Relaxed structures from a DFT study of interstitial B at the metastable form of the coincidence interface of Al-terminated θ-CuAl2(001) with N-terminated WC-type TaN(0001)

They can include metastable forms and reference structures, such as a clean host or a free molecule. Learned potentials proposed many of the starting structures, and made any amorphous part.

A periodic cell (Al70BCu35N60Ta45), relaxed in r2SCAN with the first 48 atoms held:
211
Lattice="6.0007 6.0007 0 -12.0015 6.0007 0 1.5466 -1.2578 23.6513" pbc="T T T"
Al -7.892 7.924 0.047
Al -6.105 5.568 0.12
Cu -2.652 1.959 0.206
Cu -4.352 3.866 0.343
Cu -5.018 10.538 0.312
Cu 1.978 3.51 0.372
Ta -8.828 6.54 19.531
Ta 0.406 1.334 19.592
Ta -2.414 2.139 19.618
Ta -5.202 2.934 19.637
Ta 2.379 3.336 19.554
Ta -8.042 3.743 19.617
Ta -0.398 4.147 19.63
Ta 4.409 5.306 19.619
Ta -6.038 5.78 19.596
Ta 1.585 6.112 19.632
Ta -4.007 7.711 19.58
Ta -6.847 8.548 19.637
Ta -4.772 10.523 19.595
Ta -3.206 4.921 19.688
Ta -1.187 6.921 19.667
N 3.502 2.132 20.94
N -4.922 4.561 20.943
N -5.625 7.399 20.919
N 1.612 0.13 20.959
N -1.195 0.928 21.035
N -3.982 1.686 20.997
N 0.813 2.938 20.982
N -1.954 3.702 20.976
N 5.672 4.163 21.024
N 2.797 4.888 21.023
N -7.68 5.395 20.961
N 0.007 5.747 20.972
N -2.795 6.582 20.977
N -3.623 9.255 21.001
N -0.79 8.56 21.191
Al 0.096 -0.261 22.008
Al -0.747 2.615 22.022
Al -6.528 4.344 21.976
Al 3.145 6.457 22.017
Al -2.45 8.074 22.05
Al -5.279 8.895 21.996
Al 3.174 0.556 22.096
Al 2.391 3.307 22.133
Cu -4.434 6.116 22.146
Al 0.831 8.003 22.429
Cu -2.296 4.646 22.769
Al 0.194 5.395 22.819
Cu -0.263 2.618 0.264
Cu 0.57 7.707 0.618
Cu 4.334 4.402 0.674
Cu -2.004 4.718 0.657
Cu -8.517 5.154 0.688
Cu -5.403 8.008 0.733
Al -10.338 6.827 1.002
Al 2.295 5.944 1.355
Al -1.064 0.705 1.699
Al -3.946 6.069 1.715
Al -3.295 8.96 1.674
Al 0.104 4.402 2.059
Al -1.341 7.005 2.056
Al -5.975 3.843 2.244
Al -3.13 2.763 2.319
Al -7.18 6.75 2.284
Al -8.876 8.785 2.374
Al -5.984 9.94 2.411
Cu 0.757 2.039 2.904
Cu -8.141 4.656 3.122
Cu -2.174 4.899 3.123
Cu 3.877 4.926 3.162
Cu 0.794 7.661 3.171
Cu -5.117 7.75 3.184
Al -9.267 6.79 4.144
Al -1.243 2.828 4.334
Al 5.87 5.869 4.335
Al 1.709 3.993 4.404
Al -3.132 6.867 4.405
Al 2.84 6.855 4.426
Al -4.174 9.834 4.381
Al -4.275 3.829 4.47
Al -6.114 5.703 4.482
Al -7.265 8.714 4.507
Al -1.232 8.73 4.497
Al -0.189 5.798 4.556
Cu 0.756 1.877 5.444
Cu -8.231 4.842 5.546
Cu -2.222 4.833 5.543
Cu 3.845 4.86 5.606
Cu -5.171 7.846 5.558
Cu 0.786 7.784 5.701
Al -10.329 5.823 6.445
Al 2.817 2.81 6.5
Al -1.284 0.95 6.65
Al -3.171 2.87 6.698
Al -4.285 5.744 6.68
Al -7.303 6.887 6.669
Al -0.224 3.759 6.807
Al -6.296 3.886 6.808
Al -1.33 6.859 6.833
Al -3.24 8.876 6.838
Al -6.257 9.888 6.843
Al 1.89 5.686 6.866
Cu -2.229 4.793 8.019
Cu -8.424 4.989 8.044
Cu -5.293 7.818 7.963
Al 0.89 7.836 8.248
Cu -9.52 7.264 8.295
Cu -4.484 4.133 8.731
Cu -2.422 1.94 8.911
Al -4.855 11.025 8.915
Al 0.107 1.616 8.983
Al 2.077 3.58 9.007
Al 4.258 5.348 8.957
Al -6.29 5.79 9.1
Al -3.445 6.609 9.08
Al -7.382 8.419 9.065
Cu -0.951 9.237 9.211
Cu -0.358 4.075 9.339
Cu -0.953 6.615 9.335
Cu -3.508 9.047 9.331
Cu 1.781 5.972 9.366
B -8.435 6.345 9.714
Al 2.055 1.67 11.109
Al -9.138 4.894 11.212
Al 5.945 5.786 11.233
Al -2.269 8.027 11.196
Al -5.187 8.944 11.194
Al -0.855 2.6 11.291
Al 3.984 3.754 11.261
Al 1.187 4.512 11.316
Al -1.572 5.249 11.281
Al 3.139 6.591 11.278
Al 0.478 7.256 11.271
Al -6.322 4.099 11.357
Al -4.413 6.042 11.366
Al -7.221 6.908 11.35
N -1.218 0.937 12.316
N -10.399 6.12 12.293
N -5.588 7.346 12.296
N -8.407 8.121 12.343
N -6.387 10.133 12.306
N 0.815 2.904 12.355
N -1.944 3.74 12.413
N -4.847 4.563 12.435
N 2.817 4.908 12.364
N -7.586 5.285 12.381
N 0.015 5.704 12.405
N -2.777 6.508 12.354
N 1.98 7.659 12.41
N -0.77 8.486 12.364
N -3.584 9.322 12.359
Ta 0.399 1.325 13.793
Ta -2.419 2.14 13.784
Ta -5.177 2.915 13.799
Ta 2.404 3.31 13.81
Ta -0.392 4.118 13.843
Ta -3.197 4.903 13.798
Ta 4.401 5.33 13.81
Ta -6.003 5.726 13.837
Ta 1.607 6.111 13.842
Ta -8.809 6.519 13.798
Ta -1.192 6.913 13.838
Ta -3.991 7.729 13.805
Ta -6.796 8.533 13.8
Ta -1.996 9.711 13.822
Ta -4.798 10.527 13.787
N 1.593 0.123 15.229
N -1.208 0.931 15.24
N 3.602 2.125 15.235
N 0.799 2.918 15.25
N 5.601 4.129 15.235
N -5.601 7.337 15.247
N -3.603 9.326 15.242
N -4.003 1.727 15.257
N -2.008 3.726 15.258
N -4.802 4.526 15.254
N 2.807 4.923 15.254
N -7.608 5.319 15.25
N -0.006 5.73 15.281
N -2.804 6.521 15.258
N -0.796 8.524 15.262
Ta 0.392 1.324 16.693
Ta -2.404 2.127 16.712
Ta -5.203 2.926 16.723
Ta 2.398 3.326 16.694
Ta -7.998 3.719 16.712
Ta -0.406 4.126 16.724
Ta -3.203 4.925 16.729
Ta 4.401 5.329 16.706
Ta -6.001 5.726 16.71
Ta 1.599 6.128 16.725
Ta -8.805 6.523 16.682
Ta -1.201 6.925 16.734
Ta -3.999 7.72 16.704
Ta -6.801 8.529 16.701
Ta -4.803 10.523 16.695
N 1.582 0.131 18.109
N -1.208 0.927 18.131
N 3.591 2.137 18.107
N 0.789 2.926 18.12
N 5.596 4.131 18.136
N 2.804 4.934 18.133
N -7.613 5.33 18.122
N -5.622 7.346 18.122
N -3.604 9.327 18.126
N -4.01 1.736 18.156
N -2.015 3.733 18.161
N -4.81 4.534 18.162
N -0.008 5.737 18.159
N -2.798 6.515 18.162
N -0.804 8.535 18.16

A periodic cell (Al70Cu35N60Ta45), relaxed in r2SCAN with the first 48 atoms held:
210
Lattice="6.0007 6.0007 0 -12.0015 6.0007 0 1.5466 -1.2578 23.6513" pbc="T T T"
Al -7.892 7.924 0.047
Al -6.105 5.568 0.12
Cu -2.652 1.959 0.206
Cu -4.352 3.866 0.343
Cu -5.018 10.538 0.312
Cu 1.978 3.51 0.372
Ta -8.828 6.54 19.531
Ta 0.406 1.334 19.592
Ta -2.414 2.139 19.618
Ta -5.202 2.934 19.637
Ta 2.379 3.336 19.554
Ta -8.042 3.743 19.617
Ta -0.398 4.147 19.63
Ta 4.409 5.306 19.619
Ta -6.038 5.78 19.596
Ta 1.585 6.112 19.632
Ta -4.007 7.711 19.58
Ta -6.847 8.548 19.637
Ta -4.772 10.523 19.595
Ta -3.206 4.921 19.688
Ta -1.187 6.921 19.667
N 3.502 2.132 20.94
N -4.922 4.561 20.943
N -5.625 7.399 20.919
N 1.612 0.13 20.959
N -1.195 0.928 21.035
N -3.982 1.686 20.997
N 0.813 2.938 20.982
N -1.954 3.702 20.976
N 5.672 4.163 21.024
N 2.797 4.888 21.023
N -7.68 5.395 20.961
N 0.007 5.747 20.972
N -2.795 6.582 20.977
N -3.623 9.255 21.001
N -0.79 8.56 21.191
Al 0.096 -0.261 22.008
Al -0.747 2.615 22.022
Al -6.528 4.344 21.976
Al 3.145 6.457 22.017
Al -2.45 8.074 22.05
Al -5.279 8.895 21.996
Al 3.174 0.556 22.096
Al 2.391 3.307 22.133
Cu -4.434 6.116 22.146
Al 0.831 8.003 22.429
Cu -2.296 4.646 22.769
Al 0.194 5.395 22.819
Cu -0.268 2.604 0.241
Cu 0.591 7.7 0.612
Cu 4.336 4.395 0.69
Cu -1.965 4.688 0.664
Cu -8.523 5.166 0.699
Cu -5.388 7.98 0.734
Al -10.359 6.831 1.004
Al 2.303 5.926 1.394
Al -3.27 8.937 1.642
Al -3.902 6.045 1.704
Al -1.062 0.703 1.761
Al 0.154 4.298 2.122
Al -1.29 6.961 2.054
Al -3.083 2.75 2.327
Al -5.918 3.812 2.257
Al -7.167 6.733 2.302
Al -8.883 8.747 2.405
Al -5.974 9.878 2.416
Cu 0.806 1.947 3.005
Cu -8.092 4.606 3.116
Cu -2.113 4.862 3.13
Cu 3.916 4.872 3.192
Cu 0.86 7.597 3.155
Cu -5.077 7.699 3.182
Al -9.244 6.699 4.213
Al -1.171 2.757 4.364
Al 5.937 5.791 4.388
Al -3.081 6.817 4.403
Al 2.911 6.793 4.429
Al -4.135 9.8 4.383
Al -4.216 3.79 4.484
Al 1.791 3.899 4.529
Al -6.075 5.654 4.497
Al -7.248 8.643 4.549
Al -1.167 8.676 4.491
Al -0.1 5.73 4.559
Cu 0.835 1.785 5.536
Cu -8.189 4.788 5.532
Cu -2.149 4.779 5.535
Cu -5.127 7.782 5.553
Cu 3.909 4.776 5.656
Cu 0.865 7.733 5.685
Al -1.19 0.864 6.699
Al 2.886 2.653 6.703
Al -3.066 2.796 6.688
Al -4.2 5.694 6.683
Al -10.132 5.929 6.729
Al -6.077 9.885 6.734
Al -0.128 3.685 6.821
Al -6.21 3.824 6.793
Al -7.213 6.782 6.784
Al -1.23 6.788 6.82
Al -3.132 8.79 6.773
Al 1.946 5.628 6.868
Cu -2.115 4.729 7.996
Cu -8.28 4.802 8.018
Cu -5.128 7.812 7.952
Al 0.984 7.784 8.232
Cu -4.362 4.065 8.714
Cu -2.283 1.973 8.942
Al 0.311 1.48 8.971
Al 4.282 5.368 8.972
Al -7.14 8.61 9.025
Al -4.871 10.759 8.953
Al 2.212 3.466 9.098
Al -6.175 5.766 9.095
Al -3.362 6.5 9.097
Cu -9.092 6.867 9.084
Cu -0.781 9.2 9.219
Cu -0.268 3.98 9.328
Cu -0.89 6.576 9.322
Cu -3.31 8.953 9.309
Cu 1.798 5.901 9.355
Al 1.978 1.737 11.243
Al -9.203 4.906 11.165
Al 5.942 5.78 11.229
Al -7.229 6.95 11.227
Al -2.263 8.009 11.218
Al -5.188 8.946 11.195
Al -0.89 2.588 11.256
Al 3.98 3.764 11.269
Al -6.337 4.138 11.341
Al 1.176 4.54 11.317
Al -1.575 5.243 11.265
Al 3.137 6.605 11.269
Al 0.48 7.293 11.252
Al -4.429 6.063 11.36
N -1.221 0.943 12.323
N -7.637 5.326 12.291
N -10.413 6.123 12.303
N -5.601 7.359 12.301
N -8.406 8.13 12.328
N -3.602 9.332 12.346
N -6.399 10.14 12.317
N 0.804 2.914 12.354
N -1.949 3.748 12.405
N -4.864 4.582 12.423
N 2.809 4.919 12.373
N 0.006 5.719 12.4
N -2.785 6.515 12.358
N 1.974 7.672 12.402
N -0.782 8.508 12.355
Ta 0.385 1.333 13.803
Ta -2.427 2.151 13.78
Ta -5.19 2.931 13.789
Ta 2.399 3.324 13.817
Ta -8.014 3.727 13.8
Ta -0.4 4.127 13.837
Ta -3.207 4.914 13.79
Ta 4.392 5.339 13.812
Ta -6.022 5.745 13.813
Ta 1.598 6.123 13.838
Ta -8.816 6.528 13.788
Ta -1.199 6.924 13.834
Ta -4.001 7.738 13.802
Ta -6.803 8.539 13.794
Ta -4.808 10.536 13.789
N 1.587 0.13 15.229
N -1.216 0.939 15.242
N 3.595 2.132 15.23
N 5.594 4.135 15.236
N -4.813 4.537 15.243
N -7.618 5.329 15.236
N -5.608 7.343 15.24
N -3.609 9.334 15.236
N -4.011 1.737 15.251
N 0.791 2.927 15.25
N -2.015 3.735 15.252
N 2.799 4.933 15.255
N -0.013 5.738 15.276
N -2.81 6.529 15.253
N -0.805 8.536 15.252
Ta 0.387 1.33 16.695
Ta -2.41 2.133 16.711
Ta -5.209 2.933 16.718
Ta 2.393 3.332 16.694
Ta -8.003 3.725 16.704
Ta -0.412 4.133 16.722
Ta -3.209 4.931 16.725
Ta 4.396 5.334 16.707
Ta -6.007 5.732 16.702
Ta 1.593 6.135 16.723
Ta -8.809 6.528 16.678
Ta -1.206 6.932 16.731
Ta -4.004 7.725 16.701
Ta -6.806 8.534 16.698
Ta -4.807 10.528 16.694
N 1.58 0.133 18.108
N -1.211 0.931 18.131
N 3.588 2.139 18.105
N 0.785 2.929 18.12
N 5.593 4.134 18.135
N 2.8 4.938 18.133
N -7.615 5.333 18.118
N -5.625 7.348 18.119
N -3.606 9.33 18.123
N -4.013 1.74 18.154
N -2.018 3.737 18.16
N -4.813 4.537 18.159
N -0.011 5.74 18.158
N -2.801 6.517 18.159
N -0.808 8.539 18.156

A slab (Al70BCu35N60Ta45), relaxed in r2SCAN with the first 48 atoms held:
211
Lattice="6.0007 6.0007 0 -12.0015 6.0007 0 0 0 35.68" pbc="T T F"
Ta 0.406 1.334 13.439
Ta 2.379 3.336 13.401
Ta -6.038 5.78 13.444
Ta -8.828 6.54 13.379
Ta -4.007 7.711 13.428
Ta -4.772 10.523 13.443
Ta -2.414 2.139 13.466
Ta -5.202 2.934 13.484
Ta -0.398 4.147 13.478
Ta -3.206 4.921 13.535
Ta 4.409 5.306 13.467
Ta 1.585 6.112 13.48
Ta -1.187 6.921 13.515
Ta -6.847 8.548 13.485
Ta -2.041 9.744 13.464
N 0.813 2.938 14.83
N -1.954 3.702 14.824
N -4.922 4.561 14.791
N -7.68 5.395 14.809
N 0.007 5.747 14.82
N -10.389 6.131 14.807
N -2.795 6.582 14.825
N -5.625 7.399 14.766
N 2.019 7.687 14.844
N -8.499 8.133 14.788
N -3.623 9.255 14.849
N -1.195 0.928 14.883
N 2.797 4.888 14.87
N -6.329 10.164 14.871
N -0.79 8.56 15.039
Al -6.528 4.344 15.823
Al -5.279 8.895 15.844
Al -0.747 2.615 15.869
Al 3.145 6.457 15.865
Al -8.827 6.557 15.943
Al -2.45 8.074 15.897
Al -5.905 11.74 15.856
Al 2.391 3.307 15.981
Cu -4.434 6.116 15.994
Al 0.831 8.003 16.276
Cu -2.296 4.646 16.617
Al 0.194 5.395 16.667
Al -6.345 6.666 17.546
Al -4.558 4.31 17.619
Cu -1.106 0.701 17.705
Cu -2.805 2.608 17.842
Cu -3.472 9.281 17.811
Cu -8.476 8.254 17.87
B 0.355 7.371 6.033
N -0.004 5.982 6.377
N 1.743 7.729 6.377
N -0.669 8.394 6.375
N -1.32 1.005 6.495
N 0.72 3.044 6.49
N -2.09 3.815 6.493
N 2.732 4.996 6.527
N -7.672 5.333 6.506
N -10.485 6.206 6.509
N -5.668 7.394 6.51
N -8.466 8.173 6.497
N -3.608 9.4 6.511
N -6.448 10.193 6.505
N -4.875 4.572 6.55
N -2.846 6.602 6.552
Ta 0.338 1.385 7.532
Ta -8.814 6.525 7.542
Ta -2.488 2.172 7.57
Ta 2.364 3.34 7.553
Ta -0.448 4.212 7.568
Ta -3.222 4.946 7.602
Ta 4.384 5.362 7.564
Ta -6.038 5.759 7.571
Ta -4.036 7.762 7.572
Ta -6.84 8.564 7.568
Ta -1.936 9.66 7.583
Ta -4.802 10.537 7.553
Ta -5.198 3.035 7.705
Ta 1.629 6.097 7.667
Ta -1.31 6.923 7.706
N -1.213 0.935 9.126
N 0.785 2.935 9.12
N -2.002 3.726 9.137
N -7.611 5.319 9.12
N -0.018 5.733 9.149
N -10.41 6.126 9.117
N -5.608 7.332 9.14
N 1.992 7.743 9.149
N -8.406 8.132 9.12
N -3.597 9.333 9.125
N -6.406 10.13 9.128
N -4.804 4.543 9.199
N 2.795 4.936 9.15
N -2.816 6.526 9.202
N -0.814 8.538 9.158
Ta 0.389 1.33 10.529
Ta 2.391 3.33 10.533
Ta -8.812 6.529 10.52
Ta -6.809 8.533 10.546
Ta -4.808 10.531 10.537
Ta -2.405 2.131 10.558
Ta -5.208 2.931 10.595
Ta -0.409 4.128 10.555
Ta -3.206 4.927 10.598
Ta 4.398 5.332 10.552
Ta -6.011 5.735 10.558
Ta 1.593 6.134 10.574
Ta -1.205 6.931 10.599
Ta -4.009 7.729 10.558
Ta -2.009 9.732 10.555
N -1.21 0.93 11.988
N 0.785 2.931 11.973
N -2.012 3.734 12.02
N -4.814 4.541 12.028
N 2.801 4.937 11.99
N -7.617 5.332 11.98
N -0.009 5.738 12.019
N -10.423 6.135 11.965
N -2.802 6.518 12.027
N -5.627 7.349 11.982
N 1.99 7.738 12.018
N -8.415 8.141 11.962
N -0.811 8.54 12.027
N -3.606 9.332 11.986
N -6.408 10.136 11.995
Cu 1.276 1.339 17.736
Cu 2.105 6.453 18.078
Cu -0.453 3.459 18.158
Cu -6.969 3.88 18.226
Cu -6.095 9.127 18.196
Cu -3.838 6.739 18.253
Al -8.808 5.569 18.484
Al 3.848 4.681 18.872
Al -2.4 4.799 19.235
Al -1.742 7.69 19.268
Al -5.519 11.461 19.276
Al 1.665 3.088 19.542
Al 0.227 5.726 19.532
Al -4.472 2.593 19.733
Al -1.545 1.534 19.801
Al -5.598 5.459 19.823
Al -7.306 7.473 19.9
Al -4.385 8.648 19.939
Cu -9.631 6.734 20.462
Cu -0.606 3.634 20.617
Cu 2.386 6.402 20.571
Cu -6.601 3.4 20.719
Cu -6.534 9.615 20.678
Cu -3.543 6.454 20.755
Al 0.373 1.52 21.791
Al -7.627 5.462 21.825
Al 4.465 5.576 21.825
Al -2.706 2.575 21.945
Al 1.377 4.547 21.943
Al -1.541 5.601 21.95
Al -8.693 8.699 21.904
Al -4.51 10.525 21.891
Al -5.617 7.409 22.028
Al 0.367 7.444 21.979
Al -2.613 8.522 22.012
Al -4.563 4.418 22.064
Cu -0.625 3.529 23.011
Cu -9.591 6.53 22.971
Cu 2.407 6.517 23.075
Cu -6.628 3.474 23.18
Cu -3.568 6.491 23.207
Cu -6.586 9.548 23.158
Al -7.54 7.384 24.002
Al 1.422 2.5 24.125
Al 3.305 4.473 24.098
Al -5.642 11.695 24.073
Al -1.612 1.541 24.18
Al -2.677 4.378 24.226
Al -8.726 4.519 24.284
Al 0.439 5.511 24.338
Al -4.59 8.565 24.31
Al -4.607 2.42 24.396
Al -5.637 5.487 24.377
Al -1.627 7.466 24.461
Cu -0.538 3.503 25.43
Cu -6.608 3.438 25.625
Cu -3.781 6.62 25.716
Al -6.68 9.811 25.834
Al 2.588 6.36 26.004
Cu 1.866 4.007 26.101
Cu 5.111 6.287 26.193
Cu -6.279 7.333 26.174
Cu -2.671 2.726 26.275
Cu 0.191 7.118 26.329
Al -8.696 7.934 26.326
Cu 0.924 1.825 26.527
Al -1.727 5.393 26.518
Al -7.694 5.327 26.641
Al -10.406 5.41 26.55
Al -4.456 4.409 26.653
Cu -2.064 7.896 27.129
Al -4.443 8.641 27.162
Al -0.162 3.646 27.928
Al -6.261 3.275 28.203
Al 4.066 5.198 28.186
Cu 1.588 5.393 28.228
Al 1.941 7.772 28.32
Al -3.4 6.33 28.525
Al -6.997 8.559 28.452
Al 0.079 0.963 28.626
Al 2.334 3.078 28.585
Al -6.038 6.095 28.608
Al -2.603 3.826 28.765
Al -0.597 6.41 28.781
Al -9.027 6.511 28.787
Al -2.673 9.832 28.872
Al -5.182 10.488 29.079

A slab (Al70Cu35N60Ta45), relaxed in r2SCAN with the first 48 atoms held:
210
Lattice="6.0007 6.0007 0 -12.0015 6.0007 0 0 0 35.68" pbc="T T F"
Ta 0.406 1.334 13.439
Ta 2.379 3.336 13.401
Ta -6.038 5.78 13.444
Ta -8.828 6.54 13.379
Ta -4.007 7.711 13.428
Ta -4.772 10.523 13.443
Ta -2.414 2.139 13.466
Ta -5.202 2.934 13.484
Ta -0.398 4.147 13.478
Ta -3.206 4.921 13.535
Ta 4.409 5.306 13.467
Ta 1.585 6.112 13.48
Ta -1.187 6.921 13.515
Ta -6.847 8.548 13.485
Ta -2.041 9.744 13.464
N 0.813 2.938 14.83
N -1.954 3.702 14.824
N -4.922 4.561 14.791
N -7.68 5.395 14.809
N 0.007 5.747 14.82
N -10.389 6.131 14.807
N -2.795 6.582 14.825
N -5.625 7.399 14.766
N 2.019 7.687 14.844
N -8.499 8.133 14.788
N -3.623 9.255 14.849
N -1.195 0.928 14.883
N 2.797 4.888 14.87
N -6.329 10.164 14.871
N -0.79 8.56 15.039
Al -6.528 4.344 15.823
Al -5.279 8.895 15.844
Al -0.747 2.615 15.869
Al 3.145 6.457 15.865
Al -8.827 6.557 15.943
Al -2.45 8.074 15.897
Al -5.905 11.74 15.856
Al 2.391 3.307 15.981
Cu -4.434 6.116 15.994
Al 0.831 8.003 16.276
Cu -2.296 4.646 16.617
Al 0.194 5.395 16.667
Al -6.345 6.666 17.546
Al -4.558 4.31 17.619
Cu -1.106 0.701 17.705
Cu -2.805 2.608 17.842
Cu -3.472 9.281 17.811
Cu -8.476 8.254 17.87
N -1.286 1.008 6.515
N 0.715 3.008 6.51
N -2.082 3.806 6.535
N -4.876 4.603 6.534
N 2.717 5.01 6.513
N -7.679 5.402 6.508
N -0.08 5.806 6.534
N -10.485 6.207 6.499
N -2.878 6.602 6.536
N -5.681 7.405 6.513
N 1.919 7.806 6.534
N -8.483 8.209 6.498
N -0.877 8.601 6.533
N -3.68 9.405 6.512
N -6.486 10.21 6.506
Ta 0.367 1.356 7.564
Ta -2.43 2.154 7.592
Ta -5.228 2.952 7.6
Ta 2.369 3.357 7.561
Ta -0.429 4.154 7.59
Ta -3.227 4.952 7.606
Ta 4.369 5.357 7.573
Ta -6.03 5.753 7.578
Ta 1.571 6.155 7.591
Ta -8.832 6.556 7.554
Ta -1.227 6.952 7.602
Ta -4.03 7.755 7.578
Ta -6.831 8.556 7.566
Ta -2.028 9.753 7.578
Ta -4.832 10.555 7.564
N -1.213 0.933 9.141
N 0.786 2.936 9.135
N 2.791 4.938 9.14
N -7.604 5.325 9.136
N -10.412 6.129 9.124
N -5.606 7.33 9.14
N -8.407 8.135 9.124
N -3.603 9.326 9.14
N -6.409 10.132 9.134
N -2.01 3.734 9.162
N -4.803 4.528 9.163
N -0.008 5.734 9.162
N -2.801 6.525 9.165
N 1.991 7.733 9.161
N -0.804 8.527 9.161
Ta 0.387 1.331 10.542
Ta 2.391 3.334 10.535
Ta -8.81 6.53 10.525
Ta -6.809 8.534 10.547
Ta -4.809 10.529 10.542
Ta -2.409 2.132 10.571
Ta -5.208 2.931 10.581
Ta -0.411 4.133 10.568
Ta -3.208 4.929 10.588
Ta 4.394 5.333 10.554
Ta -6.007 5.731 10.555
Ta 1.593 6.134 10.569
Ta -1.205 6.93 10.585
Ta -4.006 7.725 10.554
Ta -2.004 9.727 10.557
N -1.21 0.93 11.993
N 0.785 2.931 11.978
N -2.016 3.737 12.025
N -4.814 4.537 12.026
N 2.799 4.939 11.992
N -7.615 5.333 11.98
N -0.01 5.74 12.019
N -10.423 6.135 11.968
N -2.799 6.519 12.025
N -5.626 7.349 11.982
N 1.987 7.739 12.018
N -8.415 8.142 11.964
N -0.809 8.538 12.023
N -3.607 9.33 11.986
N -6.409 10.135 11.997
Cu 1.276 1.34 17.737
Cu 2.105 6.453 18.078
Cu -0.454 3.459 18.158
Cu -6.969 3.88 18.226
Cu -6.095 9.127 18.196
Cu -3.837 6.74 18.253
Al -8.807 5.569 18.485
Al 3.849 4.681 18.871
Al -2.4 4.799 19.235
Al -1.742 7.691 19.268
Al -5.519 11.462 19.276
Al 1.666 3.091 19.54
Al 0.226 5.727 19.533
Al -4.472 2.592 19.732
Al -1.545 1.534 19.801
Al -5.598 5.459 19.823
Al -7.305 7.474 19.9
Al -4.385 8.649 19.939
Cu -9.631 6.736 20.46
Cu -0.606 3.635 20.617
Cu 2.386 6.402 20.572
Cu -6.601 3.4 20.718
Cu -6.534 9.616 20.678
Cu -3.543 6.454 20.754
Al 0.373 1.521 21.791
Al -7.627 5.463 21.823
Al 4.465 5.577 21.825
Al -2.706 2.576 21.944
Al 1.376 4.547 21.944
Al -1.541 5.601 21.95
Al -8.692 8.7 21.904
Al -4.509 10.525 21.89
Al -5.617 7.41 22.028
Al 0.366 7.444 21.979
Al -2.612 8.522 22.011
Al -4.563 4.419 22.063
Cu -0.625 3.529 23.012
Cu -9.592 6.531 22.969
Cu 2.406 6.518 23.075
Cu -6.628 3.474 23.179
Cu -3.568 6.492 23.207
Cu -6.586 9.549 23.159
Al -7.541 7.383 24.001
Al 1.422 2.498 24.128
Al 3.304 4.472 24.096
Al -5.643 11.697 24.071
Al -1.613 1.541 24.177
Al -2.676 4.379 24.225
Al -8.725 4.521 24.283
Al 0.437 5.511 24.338
Al -4.588 8.568 24.311
Al -4.607 2.422 24.395
Al -5.637 5.488 24.377
Al -1.627 7.468 24.461
Cu -0.537 3.5 25.432
Cu -6.609 3.441 25.626
Cu -3.78 6.622 25.716
Al -6.677 9.821 25.836
Al 2.591 6.362 26.001
Cu 1.866 4.013 26.1
Cu 5.116 6.301 26.195
Cu -6.278 7.34 26.17
Cu -2.673 2.728 26.272
Cu 0.191 7.12 26.328
Al -8.69 7.947 26.325
Cu 0.934 1.832 26.538
Al -10.404 5.414 26.55
Al -1.725 5.394 26.516
Al -7.694 5.335 26.635
Al -4.456 4.411 26.654
Cu -2.063 7.898 27.132
Al -4.443 8.642 27.163
Al -0.155 3.654 27.93
Al -6.264 3.283 28.205
Al 4.069 5.209 28.187
Cu 1.593 5.401 28.229
Al 1.938 7.78 28.316
Al -3.398 6.327 28.523
Al -6.996 8.565 28.454
Al 0.079 0.972 28.631
Al 2.339 3.088 28.587
Al -6.035 6.103 28.603
Al -2.598 3.825 28.763
Al -0.594 6.414 28.778
Al -9.03 6.522 28.784
Al -2.676 9.844 28.864
Al -5.186 10.493 29.078
